Calculated properties

formula, system, theory, remark, result
"amorphous multicomponent oxide with In, Ga and Zn cations in a mole ratio of 2:1:1", "O atom (bonded to 2 In and 2 Zn; 3.93 Å from the defect) at an O vacancy holding one H (charge -1; as H on metal; the missing O was bonded to 2 In and 1 Ga; nearest metals In at 1.9 Å, Ga at 2.1 Å, In at 2.3 Å, Zn at 2.7 Å and Zn at 3.2 Å)", DFT (r2SCAN), "such values missed their lab check; a learned potential made the glass; it may ionize in a larger cell; metals trap two of the electrons, and in HSE06 such forms are almost never as stable as charge +1", ¹⁷O NMR quadrupolar coupling parameter C_Q -3.84 MHz; asymmetry ηQ of the quadrupole coupling tensor 0.77
amorphous InGaZnO4 of low density (4.75 g/cm³), "O atom (bonded to 2 In and 1 Ga; 3.44 Å from the defect) at an O vacancy holding two H (charge +2; as one H on metal and a hydroxyl; the missing O was bonded to 2 In and 1 Zn; nearest metals In at 2.0 Å, Zn at 2.5 Å, Zn at 2.8 Å, Zn at 3.7 Å and Ga at 4.0 Å)", DFT (r2SCAN), such values missed their lab check; a learned potential made the glass; includes a lasting rearrangement of the glass, ¹⁷O NMR quadrupolar coupling parameter C_Q 5.96 MHz; asymmetry ηQ of the quadrupole coupling tensor 0.60
amorphous form of Ga2O3, "O atom (bonded to 3 Ga at 1.89 to 1.94 Å) (the higher in coupling of 2 such), undefected host, quenched structure no. 3", HSE06 on r2SCAN geometries, such values missed their lab check; a learned potential made the glass, ¹⁷O NMR quadrupolar coupling parameter C_Q 7.42 MHz
"amorphous multicomponent oxide with In, Ga and Zn cations in a mole ratio of 1:3:2", "O atom (bonded to 1 Ga and 2 Zn; 2.90 Å from the defect) at interstitial H (charge -1; as H on metal; nearest metals Ga at 1.6 Å, Zn at 1.8 Å, Ga at 3.0 Å, Ga at 3.3 Å and Zn at 3.4 Å)", LAK on r2SCAN geometries, such values missed their lab check; a learned potential made the glass; usually not the lowest form at this charge, ¹⁷O NMR quadrupolar coupling parameter C_Q 5.18 MHz
amorphous In-Ga-Zn oxide (In:Ga:Zn = 1:1:2), "O atom (bonded to 2 In and 1 Ga at 1.84 to 2.09 Å), defect-free, quenched sample 1", HSE06 on r2SCAN geometries, such values missed their lab check; a learned potential made the glass, ¹⁷O NMR quadrupolar coupling parameter C_Q 5.21 MHz
"amorphous multicomponent oxide with In, Ga and Zn cations in a mole ratio of 2:2:1", "O atom (bonded to 1 In, 2 Ga and 1 Zn at 1.84 to 2.24 Å), undefected host, quenched structure no. 8", r2SCAN with semicore states, such values missed their lab check; a learned potential made the glass, ¹⁷O NMR quadrupolar coupling parameter C_Q -3.05 MHz
"amorphous multicomponent oxide with In, Ga and Zn cations in a mole ratio of 1:2:1", "O atom (bonded to 2 Ga and 1 Zn; 2.56 Å from the defect) at interstitial H (charge -1; as H on metal; nearest metals In at 1.8 Å, Ga at 2.2 Å, Ga at 2.7 Å, Zn at 3.1 Å and In at 3.1 Å)", DFT (r2SCAN), such values missed their lab check; a learned potential made the glass; usually not the lowest form at this charge, ¹⁷O NMR quadrupolar coupling parameter C_Q 4.42 MHz; asymmetry ηQ of the quadrupole coupling tensor 0.47
"amorphous multicomponent oxide with In, Ga and Zn cations in a mole ratio of 3:1:1", "O atom (bonded to 4 In; 3.91 Å from the defect) at interstitial H (charge +1; as a hydroxyl; nearest metals In at 2.4 Å, In at 2.5 Å, In at 2.6 Å, Ga at 3.1 Å and In at 3.1 Å)", HSE06 on r2SCAN geometries, such values missed their lab check; a learned potential made the glass, ¹⁷O NMR quadrupolar coupling parameter C_Q 1.34 MHz
amorphous In-Ga-Zn oxide (In:Ga:Zn = 1:3:6), "O atom (bonded to 1 In, 1 Ga and 2 Zn; 2.88 Å from the defect) at an O vacancy (charge 0; the missing O was bonded to 2 In, 1 Ga and 1 Zn; nearest metals Zn at 1.8 Å, In at 1.8 Å, Ga at 2.3 Å, In at 2.6 Å and Zn at 3.3 Å)", HSE06 on r2SCAN geometries, such values missed their lab check; a learned potential made the glass; it may ionize in a larger cell, ¹⁷O NMR quadrupolar coupling parameter C_Q -2.93 MHz
"amorphous multicomponent oxide with In, Ga and Zn cations in a mole ratio of 4:1:1", "O atom (bonded to 2 In and 1 Ga at 1.93 to 2.14 Å), undefected host, quenched structure no. 1", r2SCAN with semicore states, such values missed their lab check; a learned potential made the glass, ¹⁷O NMR quadrupolar coupling parameter C_Q -3.74 MHz
amorphous form of In2O3, "O atom (bonded to 4 In at 2.15 to 2.28 Å), undefected host, quenched structure no. 4", DFT (r2SCAN), such values missed their lab check; a learned potential made the glass, ¹⁷O NMR quadrupolar coupling parameter C_Q 2.00 MHz; asymmetry ηQ of the quadrupole coupling tensor 0.46